Simulation summary

LAK on r2SCAN geometries gives an In atom (bonded to 6 O; 3.56 Å from the defect) at an O vacancy (charge 0; the missing O was bonded to 2 In and 1 Ga; nearest metals Ga at 1.1 Å, In at 2.0 Å, In at 3.0 Å, Zn at 3.2 Å and In at 3.6 Å) in amorphous InGaZnO4 (cooled at 270 K/ps) (remark: such values missed their lab check, which had only other elements; a learned potential made the glass; includes a lasting rearrangement of the glass) a quadrupole coupling C_Q of ¹¹⁵In of -125 MHz.